## LuTa$_{3}$O$_{9}$ (P2$_{1}$/m, No. 11), -0.75% (100) biaxial strain
PBEsol results
energy relative to the unstrained structure: 1.503 meV atom⁻¹
average in-plane stress (tensile positive): -2.345 GPa

## MgCdZn2Te4 (Pm)
PBEsol results
hole effective mass m$_{h}$* harmonically averaged over directions: 0.254 m_0

## PbSiPSb (R3m)
HSE06@PBE results
computed energy gap: 0.93 eV

## GeAsSe, sheet, -1% uniaxial strain in its plane, at right angles to a shortest lattice vector
SevenNet-l3i5 (machine-learned potential) results
energy relative to the unstrained structure: 0.253 meV atom⁻¹
σ$_{2D}$ (uniaxial, tensile positive): -0.182 N/m

## Pb$_{2}$ZrTiO$_{6}$ (Pmm2, No. 25)
PBEsol results
volume: 13.6 Å³ per atom

## Hf$_{2}$TiWO$_{8}$ (Pmmm, No. 47)
r2SCAN+rVV10 results
electronic density of states near the Fermi level (within about 0.4 eV): 0.352 states/eV per atom
maximum local spin moment: 0.000 μ_B

## Ga3AlP4 (Cm), -1.5% biaxial strain in the (001) plane
MACE-MPA-0 (machine-learned potential) results
volume: 20.6 Å³ per atom

## W3Mo2CrN6 (C2/m), +2.4% biaxial strain in the (001) plane
PBE results
electronic density of states near the Fermi level (within about 0.4 eV): 0.473 states/eV per atom
spin polarisation of the electronic states near the Fermi level: 12.94 %
maximum local spin moment: 2.153 μ_B
energy relative to the unstrained structure: 23.47 meV atom⁻¹
average in-plane stress (tensile positive): 15.11 GPa